| crystal | case | method | remark | ¹⁷O C_Q [MHz] |
|---|---|---|---|---|
| low-density amorphous InGaZnO4 (5.53 g/cm³) | O atom (bonded to 1 In and 2 Zn at 1.91 to 2.05 Å), pristine, quenched model 3 | r2SCAN with semicore states | such values missed their lab check; a learned potential made the glass | 5.04 |